Calculated properties

1. CNTaTi$_{3}$ (Imm2): HSEsol+SOC DOS within ~0.2 eV of E$_{F}$ 0.285 states/eV per atom
2. ScCuRhSi2 (I-4m2): rSCAN DOS within ~0.2 eV of E$_{F}$ 0.596 states/eV per atom
3. AlBa (Pm$\bar{3}$m), constrained to the BaMg lattice: SCAN DOS within ~0.2 eV of E$_{F}$ 0.848 states/eV per atom, Fermi velocity averaged over the Fermi surface 5.133 10⁵ m/s
4. BiFeLa$_{3}$ (R3m), +2% (0001) biaxial strain: vdW-DF3-opt1 DOS within ~0.2 eV of E$_{F}$ 0.880 states/eV per atom, energy relative to the unstrained structure 7.461 meV per atom, mean in-plane stress σ$_{∥}$ (positive = tensile) 2.095 GPa
5. CrNi$_{2}$Pt$_{2}$ (C2/m), constrained to the WPt$_{2}$Ni$_{2}$ lattice: LDA DOS within ~0.2 eV of E$_{F}$ 1.312 states/eV per atom, spin polarisation in the vicinity of the Fermi level 21.71 %, largest single-site spin moment (m$_{max}$) 0.983 μB
6. Au$_{2}$S$_{3}$SnTeZn (Cm): BEEF-vdW DOS within ~0.2 eV of E$_{F}$ 0.218 states/eV per atom
7. Sc$_{2}$SiTe (R$\bar{3}$m), +2% (10$\bar{1}$0) biaxial strain: TPSS DOS within ~0.2 eV of E$_{F}$ 0.202 states/eV per atom, Fermi velocity averaged over the Fermi surface 5.306 10⁵ m/s
8. Cl$_{5}$ORb$_{2}$W (I4mm), +1.5% axial strain in the [001] direction: AM05 DOS within ~0.2 eV of E$_{F}$ 0.433 states/eV per atom